DFT results

RbAg2Br2Cl (P21/m) by r2SCAN+rVV10 => energy above the convex hull 47 meV atom⁻¹, cohesive energy 2.91 eV/atom, volumetric mass density 4.76 g/cm³
UNa2Te2O10 (#12) by r2SCAN meta-GGA => average QTAIM atomic volume of Na 9.0 Å3, average QTAIM atomic volume of U 14.1 Å3, average QTAIM atomic volume of Te 9.1 Å3, average QTAIM atomic volume of O 15.9 Å3
PdAc4O7 (#12) by r2SCAN meta-GGA => atomic volume 17 Å³/atom
VGaMgO4 (#76) by r2SCAN+U shifted to the HSE06 gap => ordinary index no at 589 nm (E ⊥ c) 1.93, nc(589 nm) 2.00